formula; space group; case; theory; remark; mean electron effective mass [electron masses]
bismuth telluride iodide; P6₃mc, hexagonal; -; r²SCAN+D3(BJ); -; 0.36
Al₃InB₂P₂As₄; C2, monoclinic; -; PBE+D3(BJ); doubtful; 0.21
Pb₂SnSiO₆; R3̄, rhombohedral; -; PW91; -; 0.34
AlIn₂GaO₆; R3, rhombohedral; -; DFT (PBE); -; 0.24
Hf₂TiSnO₈; P2, monoclinic; -; AM05; doubtful; 1.25
Ga₂Al₄SbPAs₄; C222, orthorhombic; -; DFT-LDA; -; 0.08
Al₃Ga₃As₂P₄; Cm, monoclinic; -; r²SCAN+D3(BJ); doubtful; 0.35
MgCd4HgS6; Cm; -; r2SCAN meta-GGA; -; 0.16
WMoSe4; Pmma; sheet, 4 layers; DFT-LDA; doubtful; 0.75
Mg₄Cd₂P₂ICl₅; I4/mmm, tetragonal; -; DFT (PBE); -; 0.19
Sb₆SSe₄Te₄; Cm, monoclinic; -; r²SCAN+D3(BJ); -; 0.19
Zn₃SeTe₂; P3m1, trigonal; -; PBEsol+D3; -; 0.09
Mo₂S₃Te; Cm, monoclinic; ultrathin sheet, layer number N = 1; GLLB-SC; -; 0.56
Ga₃Al₂AsSb₄; Imm2, orthorhombic; -; r2SCAN meta-GGA; doubtful; 0.07
W₃MoS₆Te₂; Pm, monoclinic; -; PBE+D3(BJ); -; 0.60
MgZn₄Te₅; R3m, rhombohedral; -; RPBE; -; 0.11
SnGe₂SeTe₂; Cm, monoclinic; -; DFT (PBE); doubtful: the gap is so narrow that the bands may be inverted; 0.16
BaSrTiSnO₆; F4̄3m, cubic; -; DFT-LDA; doubtful; 2.98
GaB₃N₃As; Cm, monoclinic; -; PBE+D3(BJ); doubtful: the gap is so narrow that the bands may be inverted; 0.78
ZrSiC2; R3m; -; DFT (PBE); -; 0.48
Sb₄Se₃Te₃; C2/m, monoclinic; ultrathin sheet, 2-layer slab; PBE+D3(BJ); -; 0.10
HfZrSe₄; P2₁/m, monoclinic; ultrathin sheet, layer number N = 1; PBE+D3(BJ); doubtful; 0.35
Cd₃HgZnSe₅; Cm, monoclinic; -; DFT (PBEsol); doubtful: the gap is so narrow that the bands may be inverted; 0.03
Mg₃Cd₃Se₄S₂; Cm, monoclinic; -; DFT (PBE); -; 0.15